Simulation summary

[PET-OMat-S (machine-learned potential)] GaVC2 in P63mc: bulk modulus = 154 GPa
[PET-OMat-S (machine-learned potential)] NbPdSi2 in Pmma: bulk modulus = 134 GPa